CrMoSe2S2 (P-6m2), at 300 K
functional: r2SCAN+rVV10
median free path (heat carriers): 120 nm
median speed (heat carriers): 3.2 km/s
median lifetime (heat carriers): 31 ps

Ca1 F6 Zn2 (P3̄1m), mobile holes (h⁺)
functional: r2SCAN + SOC
remark: The holes are so heavy that they may hop rather than move in bands, which the calculation assumes
highest power factor over relaxation time (300 K): 18 ×10¹⁰ W/(m K² s)
highest power factor over relaxation time (600 K): 19 ×10¹⁰ W/(m K² s)
highest power factor over relaxation time (900 K): 18 ×10¹⁰ W/(m K² s)

Zn4MnSe5 (Cm)
functional: r2SCAN
energy of formation: -0.86 eV per atom

Cu1 Sc1 Se1 Sr1 Te2 (Cmcm)
functional: r2SCAN+rVV10
rms displacement at 298 K (Sc, a): 0.094 Å
rms displacement at 298 K (Sc, b): 0.098 Å
rms displacement at 298 K (Sc, c): 0.105 Å
rms displacement at 298 K (Te, a): 0.093 Å
rms displacement at 298 K (Te, b): 0.092 Å
rms displacement at 298 K (Te, c): 0.094 Å

gupeiite (Fe₃Si)
functional: r2SCAN
highest mode slope: 3.1 cm-1/GPa
highest mode Gruneisen parameter: 1.65
least Gruneisen parameter of modes from 50 cm-1: 1.65
bulk modulus: 184 GPa

BaCu2F6 (P21/m)
functional: r2SCAN and HSE06
highest polar longitudinal frequency: 548 cm-1

In2 Mg1 Te4 (P4̄2m)
functional: r2SCAN and r2SCAN+rVV10
largest Pockels coefficient: 6.02 pm/V
largest n3r: 128 pm/V
largest n3r over the permittivity along the field: 12.0 pm/V

H9 In1 N2 O8 P2 (Fdd2)
functional: HSE06
electronic permittivity: 2.57
refractive index: 1.60
birefringence: 0.018
reflectance below the gap: 0.054
electronic polarisability: 16.1 Å³ per formula unit

Cu2 K1 Nb1 Se4 (Ama2)
functional: r2SCAN and r2SCAN+rVV10
electronic permittivity: 5.93
ionic permittivity: 4.33
refractive index: 2.44
birefringence: 0.218
reflectance below the gap: 0.175
electronic polarisability: 30.0 Å³ per formula unit

Ce1 Na6 O5 (I4mm)
functional: r2SCAN
highest phonon frequency: 605 cm-1
highest longitudinal phonon frequency at gamma: 598 cm-1
mean phonon frequency: 249 cm-1
Debye temperature of the mean phonon frequency: 478 K
widest phonon gap: 19 cm-1
zero point energy: 46.3 meV/atom

Ca1 Cu1 Sb1 (P6₃/mmc), conduction electrons
functional: r2SCAN + SOC
remark: The undoped crystal's own electrons and holes change the coefficient by 10 μV/K or more up to 10²⁰ per cm³ at 300 K, up to 10²¹ at 600 K and up to 10²¹ at 900 K, and the second set's often at heavier doping and lower temperature too. Those values hang on the overlap, and on giving electrons and holes the same relaxation time. r2SCAN can close a real gap. HSE06 gives these bands a gap of 0.11 eV
Seebeck coefficient at 900 K (doping 1e+18 per cm³): -11 μV/K
Seebeck coefficient at 900 K (doping 1e+19 per cm³): -17 μV/K
Seebeck coefficient at 900 K (doping 1e+20 per cm³): -74 μV/K
Seebeck coefficient at 900 K (doping 1e+21 per cm³): -166 μV/K

Ag2 B1 Ga1 S4 (I4̄), mobile holes (h⁺)
functional: r2SCAN + SOC
highest power factor over relaxation time (300 K): 20 ×10¹⁰ W/(m K² s)
highest power factor over relaxation time (600 K): 48 ×10¹⁰ W/(m K² s)
highest power factor over relaxation time (900 K): 60 ×10¹⁰ W/(m K² s)

Ag2 As2 Ba1 (I4/mmm)
functional: r2SCAN
remark: has imaginary modes; without LO-TO splitting
top optical phonon: 181 cm⁻¹

Hf2FeNiBi2 (I-42d), at 300 K
functional: r2SCAN
lattice thermal conductivity within one 100 nm grain (a): 9.6 W/(m K)
lattice thermal conductivity within one 100 nm grain (b): 9.6 W/(m K)
lattice thermal conductivity within one 100 nm grain (c): 9.3 W/(m K)

L21 Fe₂MnSi
functional: r2SCAN
rms displacement along one axis at 0 K (Fe): 0.037 Å
rms displacement along one axis at 0 K (Mn): 0.036 Å
rms displacement along one axis at 0 K (Si): 0.045 Å

gamma-Bi₂WO₆
functional: r2SCAN
remark: signs depend on the cell's orientation
piezoelectric strain coefficient (d15): -83.7 pC/N
piezoelectric strain coefficient (d24): 4.1 pC/N
piezoelectric strain coefficient (d31): -18.8 pC/N
piezoelectric strain coefficient (d32): 3.0 pC/N
piezoelectric strain coefficient (d33): -30.4 pC/N